Formula, Theory, Remark, Result
Ba3TiS5(001) [I4/mcm] with a NaBr(100) [Fm-3m] overlayer, r²SCAN+rVV10, -, work of separation W_sep 0.336 J m-2; shortest distance across the interface 2.69 Å; interface dipole Δ -0.151 eV
MgPd(111) [Pm-3m] with a Cu(111) [Fm-3m] overlayer, r²SCAN+rVV10, -, work of separation W_sep 2.85 J m-2; shortest distance across the interface 2.51 Å; contact potential difference Φ(Cu) − Φ(MgPd) 0.432 eV
Ca4P2O(110) [I4/mmm] with a CaZrO3(010) [Pnma] overlayer, r²SCAN+rVV10, -, work of separation W_sep 1.36 J m-2; shortest distance across the interface 2.14 Å; interface dipole Δ 1.17 eV
BaZnOS(010) [Cmcm] with a BaWO4(001) [I41/a] overlayer, r²SCAN+rVV10, -, work of separation W_sep 0.560 J m-2; shortest distance across the interface 2.81 Å; interface dipole Δ -0.296 eV
Ba3Nb2O8(01-12) [R-3m] with a KMgF3(100) [Pm-3m] overlayer, r²SCAN+rVV10, -, work of separation W_sep 0.803 J m-2; shortest distance across the interface 1.98 Å; interface dipole Δ 0.324 eV
ZnO(0001)A [P63mc] with a CdCl2(0001) [R-3m] overlayer, r²SCAN+rVV10, -, work of separation W_sep 0.751 J m-2; shortest distance across the interface 2.08 Å; interface dipole Δ -0.425 eV
ZnAl2S4(100) [Fd-3m] with a RbBr(100) [Fm-3m] overlayer, r²SCAN+rVV10, -, work of separation W_sep 0.285 J m-2; shortest distance across the interface 2.71 Å; interface dipole Δ -1.42 eV
"BAs(111)B [F-43m] with a NdMg2(111) [Fd-3m] overlayer, coincidence cell 2", r²SCAN+rVV10, this method failed a lab check: work of separation, work of separation W_sep 2.53 J m-2
Bi2OS2(001) [P4/nmm] with a SiSe2(110) [Ibam] overlayer, r²SCAN+rVV10, -, work of separation W_sep 0.211 J m-2; shortest distance across the interface 3.54 Å; interface dipole Δ -0.152 eV
"GaSb(110) [F-43m] with a NaCl(110) [Fm-3m] overlayer, coincidence cell 2", r²SCAN+rVV10, -, work of separation W_sep 0.192 J m-2; shortest distance across the interface 2.48 Å; interface dipole Δ -0.783 eV
Fm-3m Ni(111) on Fm-3m CdF2(111), r²SCAN+rVV10, this method failed a lab check: work of separation, work of separation W_sep 1.01 J m-2
Zr(0001) [P63/mmc] with a Sc2C(0001) [P-3m1] overlayer, r²SCAN+rVV10, -, work of separation W_sep 3.21 J m-2; shortest distance across the interface 3.41 Å; contact potential difference Φ(Sc2C) − Φ(Zr) -0.0147 eV
Sc2C(0001) [P-3m1] with an Ag(111) [Fm-3m] overlayer, r²SCAN+rVV10, -, work of separation W_sep 2.44 J m-2; shortest distance across the interface 2.73 Å; contact potential difference Φ(Ag) − Φ(Sc2C) 0.299 eV
BaNb7O9(001) [P4/mmm] with a TiN(100) [Fm-3m] overlayer, r²SCAN+rVV10, -, work of separation W_sep 2.50 J m-2; shortest distance across the interface 2.11 Å; contact potential difference Φ(TiN) − Φ(BaNb7O9) -0.239 eV
F-43m InAs(110) on I4/m Ba2CaWO6(112), r²SCAN+rVV10, -, work of separation W_sep 0.836 J m-2; shortest distance across the interface 2.11 Å; interface dipole Δ 0.895 eV
GeTe(11-20) [R3m] with a MgO(100) [Fm-3m] overlayer, r²SCAN+rVV10, -, work of separation W_sep 0.364 J m-2; shortest distance across the interface 3.21 Å; interface dipole Δ -0.0602 eV